DFT results

We ran r²SCAN ΔSCF on r²SCAN+rVV10 geometries on a C atom (in a molecule with no bond to the surface; bonded to H and 2 C; one of 3 alike) of intact adsorbed pyridine on α-cristobalite SiO₂ (101) with silanol number αOH = 4.9 nm⁻² (single silanols) (surface coverage 0.61 nm⁻²) (remark: not checked against measurements) and found that its core-level C 1s binding-energy shift (relative to C bonded to H and 2 C in gaseous pyridine, 1.39 and 1.39 Å from its heavy neighbours) is 0.09 eV, its initial-state part of the C 1s shift (relative to C bonded to H and 2 C in gaseous pyridine, 1.39 and 1.39 Å from its heavy neighbours) is 0.72 eV and its final-state (screening) part of the C 1s shift (relative to C bonded to H and 2 C in gaseous pyridine, 1.39 and 1.39 Å from its heavy neighbours) is -0.63 eV.
We ran HSE06 ΔSCF on r²SCAN+rVV10 geometries on a C atom (bonded to H and 2 C; one of 3 alike) of intact adsorbed pyridine on amorphous HfO2 with 6.7 OH per nm² (coverage 0.84 per nm²) (remark: not checked against measurements; one small patch, and a learned potential made the glass) and found that its core-level C 1s binding-energy shift (relative to C bonded to H and 2 C in gaseous pyridine, 1.39 and 1.39 Å from its heavy neighbours) is -0.70 eV.
We ran PBEsol ΔSCF on HSE06 geometries on a C atom (bonded to 4 Si at 1.81 to 1.99 Å; 1.8 Å from the defect's centre; 1.2 Å into the 4H-SiC from the interface at the Si face (0001) of 4H-SiC) at a Si dangling bond (backed by three C) (charge +1; 1.1 Å into the 4H-SiC from the interface at the Si face (0001) of 4H-SiC) in a stack of SiO2 on the polar faces of 4H-SiC (model 2) (remark: atoms' shifts narrowly missed their lab check; one small model of the interface) and found that its ΔEB(C 1s) relative to the mean EB inside the 4H-SiC without the defect is 1.08 eV, its C 1s initial-state shift with respect to the average binding energy in the interior of the 4H-SiC without the defect is 1.06 eV and its final-state shift ΔE_final(C 1s) vs. the mean line inside defect-free 4H-SiC is 0.02 eV.
We ran PBEsol ΔSCF on r²SCAN+rVV10 geometries on a C atom (bonded to 3 H and N; one of 6 alike) of intact adsorbed SiH(NMe2)3 on Si(100)-p(2×2) (clean, buckled dimers) (surface coverage 0.85 nm⁻²) (remark: not checked against measurements; at best metastable, as a reacted form is lower) and found that its C 1s binding energy shift with respect to C bound to 3 H and one N in gaseous tris(dimethylamino)silane is 1.38 eV.
When a C atom (bonded to 3 H and O) of intact adsorbed MeOH on bare W(110) surface (surface coverage 0.88 nm⁻²) is calculated with RPBE ΔSCF on r²SCAN+rVV10 geometries (remark: not checked against measurements), the core-level C 1s binding-energy shift (relative to C bonded to 3 H and O in gaseous MeOH, after adding the adsorbate-free surface's work function) is -1.24 eV.
We ran RPBE ΔSCF on r²SCAN+rVV10 geometries on a C atom (in C7H20NSi, which has no bond to the surface; bonded to 2 H, C and N; one of 2 alike) of reacted SiMe3(NEt2) (turned into C7H20NSi (with H from the slab, with no bond to the surface)) on Ru(0001) slab with H adatoms in threefold fcc sites at full monolayer coverage (surface coverage 0.99 nm⁻²) (remark: not checked against measurements; other products may be lower; the hole is probably overscreened in this small cell) and found that its core-level C 1s binding-energy shift (relative to C bonded to 2 H, N and C in gaseous SiMe3(NEt2), after adding the adsorbate-free surface's work function) is 0.76 eV.
When a C atom (bonded to 3 H and N; one of 8 alike) of intact adsorbed Zr(NMe2)4 on bare TiN(100) (coverage 0.86 per nm²) is calculated with PBEsol ΔSCF on r²SCAN+rVV10 geometries (remark: not checked against measurements; the hole is probably overscreened in this small cell), the C 1s core-level shift with respect to C bound to 3 H and N in gaseous TDMAZ after adding the adsorbate-free surface's work function is -1.58 eV.
When a C atom (bonded to 3 H and Pt) of intact adsorbed Pt(MeCp)Me3 on bare Mo(110) surface (surface coverage 0.89 nm⁻²) is calculated with r²SCAN ΔSCF on r²SCAN+rVV10 geometries (remark: not checked against measurements; partly dissociated, with a bond stretched by over 18%), the C 1s core-level shift with respect to C bound to 3 H and Pt in gaseous Pt(MeCp)Me3 after adding the adsorbate-free surface's work function is -1.30 eV, the initial-state part of the C 1s shift (relative to C bonded to 3 H and Pt in gaseous Pt(MeCp)Me3, after adding the adsorbate-free surface's work function) is 0.81 eV and the final-state (screening) part of the C 1s shift (relative to C bonded to 3 H and Pt in gaseous Pt(MeCp)Me3, after adding the adsorbate-free surface's work function) is -2.11 eV.
We ran RPBE ΔSCF on r²SCAN+rVV10 geometries on a C atom (in C6H5CoO; bonded to H, 2 C and Co; one of 5 alike) of the adsorbed product of the step CoCp(CO)2 → Co(C5H5)(CO)* + CO* on bare Ir(111) surface (surface coverage 0.98 nm⁻²) (remark: not checked against measurements; the product may have lower forms) and found that its core-level C 1s binding-energy shift (relative to C bonded to H, 2 C and Co in gaseous CoCp(CO)2, after adding the adsorbate-free surface's work function) is -1.25 eV.
We ran HSE06 ΔSCF on r²SCAN+rVV10 geometries on a C atom (bonded to H and 2 C; one of 5 alike) of intact adsorbed MgCp2 on clean α-Al₂O₃(0001) (surface coverage 0.73 nm⁻²) (remark: not checked against measurements; partly dissociated, with a bond stretched by over 18%) and found that its C 1s XPS chemical shift vs. C bonded to H, 2 C and Mg in gaseous Cp2Mg is -1.07 eV.